Computed values

the reaction SiH(CH3)2* → Si(CH3)2* + H* on Mo(110) by r²SCAN+rVV10//rev-vdW-DF2 (remark: not checked against measurements) => energy of reaction with all species adsorbed separately -0.16 eV
reaction HI* + F* → HF* + I* on Ru(0001) precovered with 11.8 O per nm², 1.02 nm² surface supercell by optB88-vdW//rev-vdW-DF2 (remark: not checked against measurements) => energy of reaction with all species adsorbed separately -1.15 eV
dissociation of adsorbed EtCp into cyclo[C(CHCH3)CHCHCHCH]* and H* on the Ir(111) surface by rev-vdW-DF2 (remark: not checked against measurements) => energy of reaction with all species adsorbed separately -0.56 eV
reaction CH2NH2* → CH2NH* + H* on Si-terminated ZrSi2(021) (axes c < a < b) by optB88-vdW//rev-vdW-DF2 (remark: not checked against measurements) => energy of reaction with all species adsorbed separately 0.05 eV
otherwise clean Si(001)-2×1, reaction CH3* + H* → CH4(g) (recombinative desorption) at neighbouring atoms of two dimers in one row (Ge-CH3 and Ge-H), 2.36 nm² cell by rev-vdW-DF2//r²SCAN+rVV10 (remark: not checked against measurements; the reference surface relaxed to a lower form) => reaction energy including product desorption 0.38 eV, reaction energy with products still adsorbed 0.22 eV, product desorption energy 0.16 eV
clean Co(0001) surface, reaction C4H9S* → C4H9* + S* at a full inhibitor layer of butanethiol (bound by BuSH → C4H9S* + ½ H2; 6.1 per nm²), 1.47 nm² surface unit cell by RPBE//r²SCAN+rVV10 (remark: r2SCAN+rVV10 missed its lab check on layers' densities and losses; other bonds change too; the products may lie far above their lowest places) => E_rxn, adsorbed final state 1.07 eV
MoI* dissociation to Mo* and I* on the Si-terminated Mo3Si(110) surface by optB88-vdW//rev-vdW-DF2 (remark: this method puts whole depositions too far uphill) => energy of reaction with all species adsorbed separately 0.76 eV
Langmuir–Hinshelwood step WBr5* + BH2* → WBr4* + BH2Br* on W(110) by r²SCAN+rVV10//rev-vdW-DF2 (remark: this method puts whole depositions too far uphill) => energy of reaction with all species adsorbed separately -0.12 eV
amorphous Si3N4, surface groups: 4.3 NH2/nm² + 4.3 NH/nm², reaction N-H* + Ru(dmpd)2 → N-Ru(dmpd)* + Hdmpd (Ru(dmpd)2 = bis(2,4-dimethylpentadienyl)ruthenium) at a full inhibitor layer of acetic acid (bound by AcOH + NH2* → C2H3O2* + NH3; 4.3 per nm²), 1.16 nm² surface unit cell by r²SCAN+rVV10 (remark: not checked against measurements; its edge-sharing tetrahedra may be unusually reactive; one patch of a glass that a learned potential made; the slab has a lower form) => overall reaction energy, separated reactants to separated products 1.63 eV
dissociation of Ta(NH)F2* into Ta(NH)F* and F* on N-terminated ε-TaN(10-11) by r²SCAN+rVV10//rev-vdW-DF2 (remark: this method puts whole depositions too far uphill) => energy of reaction with all species adsorbed separately -0.17 eV
detachment of CH2CHCH2 from surface-bound Rh(CH2CHCH2), with both CH2CHCH2 and Rh staying adsorbed, on Rh(211) by r²SCAN+rVV10//rev-vdW-DF2 (remark: this method puts whole depositions too far uphill; the slab's lower magnetic state isn't used) => energy of reaction with all species adsorbed separately -0.11 eV
clean Si(001)-2×1 with rebonded SB steps, reaction H2O(g) → OH* + H* (dissociative adsorption) at two neighbouring rebonded atoms at a step's foot (bare Si and bare Si), 4.73 nm² cell by rev-vdW-DF2//r²SCAN+rVV10 (remark: not checked against measurements; a structure isn't fully relaxed; its electronic state is in doubt; the steps were kept buckled, though a level form with spins is lower in some methods) => reaction energy relative to the separated reactants -2.55 eV
(2×1) Ge(100) with Cl on every dimer atom, one each, etch step (*Ge)2(*GeCl)GeCl + Cl(g) → (*Ge)(*GeCl)GeCl2 + *Ge• (Cl• breaking the Ge-Ge back bond), surface unit cell of 1.28 nm² by rev-vdW-DF2//r²SCAN+rVV10 (remark: not checked against measurements; its electronic state is in doubt; without the halogen atom's spin-orbit coupling) => ΔE (separated reactants → product, best site) -1.62 eV
the reaction NH2* + O* → NH* + OH* on Al-terminated Al3Ti(110) by rev-vdW-DF2 (remark: not checked against measurements) => energy of reaction with all species adsorbed separately 0.56 eV
the reaction CH3* → CH2* + H* on Al/Co-terminated CoAl(110) by r²SCAN+rVV10//rev-vdW-DF2 (remark: not checked against measurements; the slab's lower magnetic state isn't used) => energy of reaction with all species adsorbed separately -0.19 eV
dissociation of adsorbed C2H4 into adsorbed CH2CH and H on the Co/Si-terminated CoSi2(110) surface by optB88-vdW//rev-vdW-DF2 (remark: not checked against measurements) => energy of reaction with all species adsorbed separately 0.41 eV
the reaction (CH3)2NNH2* → N(CH3)2* + NH2* on N/Ti-terminated TiN(100) by r²SCAN+rVV10//rev-vdW-DF2 (remark: not checked against measurements) => energy of reaction with all species adsorbed separately -1.60 eV
Cu2O(100) with 5.6 bridging OH per nm² (a model of copper's native oxide), reaction Ru(tmm)(CO)3 → C7H5O3Ru* + H* (by C-H scission; Ru(tmm)(CO)3 = tricarbonyl(trimethylenemethane)ruthenium), 1.43 nm² cell by rev-vdW-DF2//r²SCAN+rVV10 (remark: not checked against measurements) => reaction energy from the separated reactants to the adsorbed products, with the surface annealed -0.05 eV
reaction Ni(CH3N(CH3)CHCH(CH3)O)(dmap)* → Ni(dmap)* + CH3N(CH3)CHCH(CH3)O* on Ni/Si-terminated NiSi(111), dmap: 1-dimethylamino-2-propoxide by r²SCAN+rVV10//rev-vdW-DF2 (remark: this method puts whole depositions too far uphill) => energy of reaction with all species adsorbed separately -2.04 eV
the reaction SiH2Cl2* → SiHCl2* + H* on Si-terminated NbSi2(10-12) by RPBE//rev-vdW-DF2 (remark: not checked against measurements) => energy of reaction with all species adsorbed separately -0.42 eV
elementary step NC(O)O* + * → NCO* + O* on Cu(111) by rev-vdW-DF2 (remark: not checked against measurements) => energy of reaction with all species adsorbed separately -0.84 eV
reaction Ti(N(CH3)2)2Cl2* + SiCl3* → Ti(N(CH3)2)2Cl* + SiCl4* on Si-terminated C54-TiSi2(111) by RPBE//rev-vdW-DF2 (remark: this method puts whole depositions too far uphill) => energy of reaction with all species adsorbed separately 0.53 eV
elementary step SiCl2(CH3)2* + * → SiCl(CH3)2* + Cl* on Ni(111) by optB88-vdW//rev-vdW-DF2 (remark: not checked against measurements) => energy of reaction with all species adsorbed separately -1.04 eV
amorphous phase of HfSiO4, reaction Hf-O + HCl → Hf-Cl + H-O of one molecule with one Hf-O bond, lowest-lying among such bonds considered by PBE0-D3(BJ) on r²SCAN+rVV10 geometries (remark: the same calculation in r2SCAN+rVV10 missed its lab check on reaction energies; a learned potential made the glass; the search is unsure in glasses with a metal; the attacked bond doesn't fully break) => energy of the product minus that of the free molecule plus the empty glass -1.44 eV
amorphous SiO2 surface with an OH density of 4.1 nm⁻², reaction O-H* + Ru(EtCp)(NC4H4) → O-Ru(EtCp)* + pyrrole (Ru(EtCp)(NC4H4) = (ethylcyclopentadienyl)(pyrrolyl)ruthenium) at a full inhibitor layer of bis(dimethylamino)dimethylsilane (bound by SiMe2(NMe2)2 + H* → SiC4H12N* + C2H7N; 2.1 per nm²), less one molecule per cell,, 1.45 nm² surface unit cell by rev-vdW-DF2//r²SCAN+rVV10 (remark: not checked against measurements; one patch of a glass that a learned potential made; the reference layer relaxed to a lower form; the slab has a lower form) => reaction energy to the adsorbed products, relative to the separated reactants 0.09 eV, overall reaction energy, separated reactants to separated products 1.10 eV
Al(C2H5)Cl2* → AlCl2* + C2H5* on Al/Ni-terminated NiAl(110) by r²SCAN+rVV10//rev-vdW-DF2 (remark: this method puts whole depositions too far uphill) => energy of reaction with all species adsorbed separately 0.49 eV
dissociation of adsorbed HCO into adsorbed CO and H on the Al/Rh-terminated RhAl(110) surface by r²SCAN+rVV10//rev-vdW-DF2 (remark: not checked against measurements) => energy of reaction with all species adsorbed separately -1.11 eV
hydroxylated anatase TiO2(001) (4.7 terminal OH nm⁻²), reaction O-H* + TiCl4 → O-TiCl3* + HCl (first ligand exchange), surface cell area 1.28 nm² by rev-vdW-DF2//r²SCAN+rVV10 (remark: not checked against measurements; other bonds change too) => reaction energy ΔE, separated reactants → separated products -0.06 eV, E_rxn with the gaseous product still adsorbed, relative to the separated reactants -0.49 eV, product desorption energy 0.43 eV
amorphous phase of ZrO2, reaction Zr-O + H2O → Zr-OH + H-O of one molecule with one Zr-O bond, one site chosen for a low-lying TS, d(Zr–O) = 1.99 Å, ∠Zr–O–Zr = 119°, 6 O on the attacked Zr, 2 Zr on the leaving O by PBE0-D3(BJ) on r²SCAN+rVV10 geometries (remark: the same calculation in r2SCAN+rVV10 missed its lab check on reaction energies; a learned potential made the glass; other bonds change too; the search is unsure in glasses with a metal; the attacked bond doesn't fully break) => energy of the product minus that of the free molecule plus the empty glass -0.52 eV
reaction Co(CH3CH(CH2)NC(CH3)NCH(CH3)CH3)(iPr-amd)* → Co(iPr-amd)* + CH3CH(CH2)NC(CH3)NCH(CH3)CH3* on Co/Si-terminated CoSi(100), iPr-amd: N,N'-diisopropylacetamidinate by RPBE//rev-vdW-DF2 (remark: this method puts whole depositions too far uphill) => energy of reaction with all species adsorbed separately -1.25 eV
the reaction CH3CH* → CH3* + CH* on Si-terminated TiSi(210) (axes b < c < a) by rev-vdW-DF2 (remark: not checked against measurements) => energy of reaction with all species adsorbed separately 0.56 eV
formation of MoOCl2* and NH* from MoO(NH)Cl2* on the Mo/N-terminated (001) facet of β-phase Mo2N by RPBE//rev-vdW-DF2 (remark: this method puts whole depositions too far uphill) => energy of reaction with all species adsorbed separately 0.50 eV